Calculated properties

YAgOSe (P4/nmm), in the unit cell of LaAgOSe by HSE => avg. NN distance r_NN 2.558 Å, avg. NN distance at the Y site (4 neighbors) 2.295 Å
SrMgTe2 (R-3m), on the lattice of CaMgTe2 by r²SCAN => avg. NN distance r_NN 3.023 Å, avg. NN distance at the Sr site (6 neighbors) 3.224 Å
ordered Mg0.5Zn0.5Se (P3m1), under uniaxial strain of -3% in the [0001] direction, other dimensions fixed by r²SCAN => avg. NN distance r_NN 2.460 Å, smallest first-neighbour distance of zinc 2.429 Å, distance from zinc to the furthest atom in its first coordination sphere 2.477 Å
D022 NbAl3, under uniaxial strain of -1.5% in the [100] direction, other dimensions fixed by r²SCAN => avg. NN distance r_NN 2.691 Å, smallest first-neighbour distance of niobium 2.691 Å, distance from niobium to the furthest atom in its first coordination sphere 2.878 Å